Simulation summary

Q: What does PET-OMAD-S+D3(BJ) (machine-learned potential) give for BiGaSeO6 (P312) (with the lattice vectors of BiGaTeO6)?
A: The K0 is 99 GPa.

Q: What does PET-OMat-S (machine-learned potential) give for Zr12ScAl5N6 (P-62m)?
A: The K0 is 121 GPa.

Q: What does PET-OMAD-S (machine-learned potential) give for ZnInAsTe (R3m)?
A: The K0 is 50 GPa.

Task: estimate the PET-OMAD-S (machine-learned potential) result for Ga2NP (Pmn2_1).
Answer: K0 113 GPa

Task: estimate the r²SCAN result for CaTl2Se2O8 (R-3m) (remark: doubtful: the cell is unstable against strain in DFT).
Answer: K0 35 GPa

Q: What does Stillinger-Weber (force field) give for Cd2STe (Pmc2_1)?
A: The K0 is 49 GPa.

Task: estimate the PET-OMat-S (machine-learned potential) result for MoGa2SbO8 (Cmmm) (remark: not the ground state).
Answer: K0 185 GPa

Task: estimate the r²SCAN result for Rh7Ni2 (P-31m).
Answer: K0 250 GPa

Q: What does LDA give for Zr2HgAl (P4/mmm)?
A: The K0 is 128 GPa.

Q: What does r²SCAN give for MgSc2Rh (P4/mmm)?
A: The K0 is 71 GPa.

Task: estimate the MACE-MPA-0 (machine-learned potential) result for infinite-layer GdNiO2.
Answer: K0 160 GPa

Task: estimate the MACE-MPA-0 (machine-learned potential) result for ZrTiTa2Nb4Ge4 (Pmm2).
Answer: K0 163 GPa

Q: What does PET-OMat-S (machine-learned potential) give for LiMgSc8Cd2Zn4 (P2/m)?
A: The K0 is 61 GPa.

Task: estimate the PBEsol result for Al2In4SbPAs4 (Cm).
Answer: K0 60 GPa

Q: What does PET-OMat-S (machine-learned potential) give for PtVGeSi (P4mm)?
A: The K0 is 153 GPa.

Task: estimate the PET-OMAD-S (machine-learned potential) result for GaSb (Pa-3).
Answer: K0 47 GPa
Measurements on GaSb (4-coordinated, F-43m) find a bulk modulus of 56.1 GPa.

Q: What does PET-OMat-S (machine-learned potential) give for Ge2Si7C (R3m)?
A: The K0 is 86 GPa.

Task: estimate the HSE06 result for CuTi2Te4 (C2/m).
Answer: K0 51 GPa

Task: estimate the PET-OMat-S (machine-learned potential) result for Fe6Cu3PdMn2 (P4/mmm).
Answer: K0 146 GPa

Q: What does PET-OMat-S (machine-learned potential) give for PtAgIr6 (P4/mmm)?
A: The K0 is 276 GPa.

Task: estimate the PBEsol result for Ta2FeZn (P4/mmm).
Answer: K0 200 GPa

Q: What does r²SCAN give for SrAu2 (P6/mmm)?
A: The K0 is 59 GPa.

Task: estimate the HSE06 result for ZrNiAuSi2 (I-4m2).
Answer: K0 170 GPa

Task: estimate the r²SCAN result for Sr7Bi3O2 (I4/mmm).
Answer: K0 36 GPa

Task: estimate the r²SCAN result for CoPd3 (P6_3/mmc).
Answer: K0 178 GPa

Q: What does vdW-DF give for SrAuAs (P-6m2)?
A: The K0 is 51 GPa.

Q: What does MACE-MPA-0+D3(BJ) (machine-learned potential) give for InAl3Se4 (P6_3mc)?
A: The K0 is 32 GPa.

Q: What does MACE-MPA-0 (machine-learned potential) give for Ta3Ir3Cu4 (P3m1)?
A: The K0 is 182 GPa.

Task: estimate the PET-MAD-S 1.6 (machine-learned potential) result for Ti7AlN2 (Fm-3m).
Answer: K0 154 GPa

Task: estimate the PET-MAD-S 1.6 (machine-learned potential) result for AlScPt2Ga2 (P-3m1).
Answer: K0 125 GPa

Q: What does r²SCAN give for Mo4SiGe (Pmc2_1)?
A: The K0 is 217 GPa.

Q: What does r2SCAN+D3(BJ) give for HfTi2S2Se4 (P3m1)?
A: The K0 is 39 GPa.